DFT results

Within HSE06, Hf2TiCu4Si4 (C2/m) is found to have an electronic density of states near the Fermi level (within about 0.4 eV) of 0.324 states/eV per atom.
The F(O) defect (6-fold site) in antiferrodistortive strontium titanium oxide (4.17% F doping) was studied in DD-RSH-CAM, where its theoretical electronic gap between occupied and empty levels equals 0.000 eV.
The (11-20) surface plane of YNi2Cu (R-3m) (film 8.1 angstroms in thickness) was studied in SOGGA, where its workfunction equals 4.08 eV.
Within GW (G0W0 from PBEsol), Zn4STe3 (Amm2) is found to have a theoretical max. energy gap near E_F of 1.084 eV and a theoretical electronic gap between occupied and empty levels of 1.084 eV.
Within HSE06, the (10-10) surface of ZrPdSi (P-62m) (22.8 Å film) is found to have a theoretical band gap E_g of 0.00 eV.
Pd2Cu7Sn3 (Imm2) was studied in PET-OMat-S (machine-learned potential), where its mean atomic volume equals 14.9 Å^3/atom.
Within WC, the (010) surface plane of RbLiO (Pnma) (film 8.7 angstroms in thickness) is found to have an ionisation energy of 2.39 eV.
MgCo4Ge6 (I-42m) was studied in LDA, where its electronic density of states near the Fermi level (within about 0.4 eV) equals 0.344 states/eV per atom.
The (11-20) surface plane of RuCoNi2 (R-3m) (film 3.8 angstroms in thickness) was studied in HSE06 (remark: doubtful: it includes the strain energy of another functional's geometry), where its γ_surf equals 1.73 J/m2.
Within HSE06, the Cu(i)⁰ defect in Sr2ScO3Cl (P4/nmm) (simulation box of 28 atoms) (remark: doubtful: a hybrid seldom loses a moment, so this one has probably kept a false state from its start) is found to have a theoretical max. energy gap near E_F of 3.981 eV, a theoretical electronic gap between occupied and empty levels of 0.000 eV, a total spin magnetic moment of the cell of 0.000 Bohr magnetons and a maximum site-projected spin moment of 0.000 Bohr magnetons.
Within HSE06, SrPdF6 (R-3) is found to have a theoretical max. energy gap near E_F of 4.526 eV and a theoretical electronic gap between occupied and empty levels of 4.526 eV.
Within PBEsol, Zr substituting for Mg (4-fold site) in Mg2Mo3O8 (P63mc) (1 in 4) (remark: doubtful: this method may have relaxed the cell to another structure than the given one) is found to have a substitution energy E_sub of -0.18 eV.
The (100) surface plane of LaPtAuAl2 (P4/nmm) (film 4.4 angstroms in thickness) was studied in r²SCAN+SOC, where its electronic density of states near the Fermi level (within about 0.2 eV) equals 0.456 states/eV per atom.
Within MACE-MPA-0 (machine-learned potential), the Li(i)⁰ defect in MgPb6S7 (P-1) (supercell size: 28 atoms, reference: pure elements) is found to have a formation energy E_f of -0.61 eV.
Within PET-OMat-S+D3(BJ) (machine-learned potential), the v(In)⁰ defect in InGa3Te2Se2 (R3m) (supercell size: 32 atoms, reference: pure elements) is found to have a formation energy E_f of 2.13 eV.
Within r²SCAN+rVV10, the (110) surface of TaCoCuAl (F-43m) (10.5 Å film) is found to have a γ_surf of 2.58 J/m2.